As4Be8GeP12Si7 (P1, #1) by HSE06 hybrid DFT -> total magnetic moment per atom 0.00 μ_B/atom
MgGa2GeN4 (I-42m), start: r²SCAN by G0W0 from r2SCAN -> lowest direct Eg^QP (G0W0 from r2SCAN) 3.81 eV, offset of the smallest direct gap above the band gap in G0W0 starting from r2SCAN 0.00 eV
GaInO5Zn2 (P63/mmc, #194) by r2SCAN meta-GGA -> ion-clamped dielectric constant (r²SCAN) 4.05
(010) B6Nb5 surface (Cmmm, #65) by the study of adsorption in HSE06+D4 (starting from r2SCAN's structures) (remark: on one of two sides that nearly tie) -> HSE06+D4 adsorption energy of hydrogen -1.36 eV
Al2Ba5Si2 (Immm, #71), spin-restricted by r2SCAN meta-GGA -> atomic volume 38.2 Å³/atom
(130) GeNV3 surface (Cmcm, #63) by BEEF-vdW, on RPBE's structures -> E_ads(H) from BEEF-vdW -0.59 eV
(112) Fe7Ge surface (I4/mmm, #139) by r2SCAN meta-GGA -> electron work function 4.14 eV
Mn3Ni2O8 (R-3m, #166) by r2SCAN+U -> total magnetic moment per atom 0.69 μ_B/atom
(0001) ilmenite-type lithium niobate surface by r2SCAN meta-GGA -> IP 7.01 eV
Sc2Te (Pnma, #62) by r2SCAN meta-GGA -> total magnetic moment per atom 0.00 μ_B/atom
(012) AuCdRbS2 surface (Pcca, #54) by r2SCAN meta-GGA -> surface energy γ 0.36 J m⁻²
La2NiS (Cmcm) by r2SCAN+rVV10 -> formation energy -1.31 eV atom⁻¹
CdSb2Se4 (C2/m, #12), gap: HSE06, wavelength: 589, thickness: 500 by an independent-particle absorption spectrum (r2SCAN, shifted to HSE06's gap) -> theoretical absorption onset offset E_onset − Eg 0.27 eV, optical constant n at 589 nm 4.38, optical birefringence at 589 nm 1.029
RhRu3 (P63/mmc, #194) by r2SCAN meta-GGA -> average vacancy-set energy 2.36 eV
Ga8NSb7 (F-43m, #216) by r2SCAN+rVV10, harmonic -> r2SCAN-calculated lowest optical vibrational frequency at Γ (minus sign for imaginary modes) 40 cm^-1, highest zone-centre mode frequency from r²SCAN, neglecting LO–TO splitting 370 cm^-1, ω_min at cell-doubling q-points (r2SCAN, negative if imaginary) 35 cm^-1, r2SCAN imaginary soft-mode frequency (most negative value, 0 if none) 0 cm^-1, r²SCAN maximum phonon frequency ω_max 376 cm^-1, r²SCAN mean phonon frequency 156 cm^-1
GaLaSe2 (Pm, #6) by r2SCAN meta-GGA -> ion-clamped dielectric constant (r²SCAN) 11.68
In2ScTe4 (R-3m, #166) by r2SCAN+rVV10 -> B0 31 GPa
KLiTe (P4/nmm, #129) by the study of doping limits (r2SCAN, against HSE06's band edges) -> VBM-referenced Fermi energy at the hole-doping limit -0.39 eV, n-type pinning energy below the CBM -0.04 eV, lower of the n-type and p-type doping limits -0.39 eV
DyGe2Rh2 (I4/mmm, #139) by r2SCAN meta-GGA -> B0 148 GPa
monoclinic ErLiO2 by r2SCAN meta-GGA -> calculated density 6.88 g/cm3, signed distance to the hull of all other phases (positive above) 12 meV per atom
GaO6SbSn (P42nm, #102) by HSE06 hybrid DFT -> theoretical energy gap 3.03 eV
calcium zinc oxysulfide (P63mc, #186) by r2SCAN meta-GGA -> formation energy -2.10 eV atom⁻¹
Er3Si4Tb2 (P21/c, #14) by r2SCAN meta-GGA (remark: 4f moments left out; the magnetic order is undecided) -> total magnetic moment per atom 0.09 μ_B/atom
AlFeO5Ti (Cm, #8) by r2SCAN+U -> shear modulus 80 GPa, elastic modulus (E) 209 GPa
CuRbS4Y2 (Cmcm, #63) by r2SCAN+rVV10 -> smallest principal effective mass of holes 0.46 m₀, effective hole mass mh* along the direction of largest mass 4.89 m₀, absolute VBM offset between spin channels 0.00 eV, splitting between the top two valence bands at the VBM 0.13 eV
KScO2 (R-3m) by r2SCAN meta-GGA -> theoretical energy gap 4.18 eV
Ca2Hf3O8 (C2/m, #12) by HSE06 hybrid DFT -> theoretical energy gap 5.84 eV
Cd2Li2O3 (R-3m, #166) by r2SCAN meta-GGA -> shear modulus 55 GPa, elastic modulus (E) 142 GPa
O7Si2Ti2 (C2/m, #12) by HSE06 hybrid DFT -> theoretical energy gap 3.19 eV
AlSe2Y4 (R-3m, #166) by r2SCAN meta-GGA -> formation energy -1.22 eV atom⁻¹
O6SbTiY (P312, #149) by the study of doping limits (r2SCAN, against HSE06's band edges) -> n-type pinning energy below the CBM 1.27 eV, VBM-referenced Fermi energy at the hole-doping limit 2.79 eV, lower of the n-type and p-type doping limits 1.27 eV
AsAuNa2 (Cmcm, #63), neutral gold monovacancy, Au-rich chemical potentials by r2SCAN+rVV10 -> formation energy 1.35 eV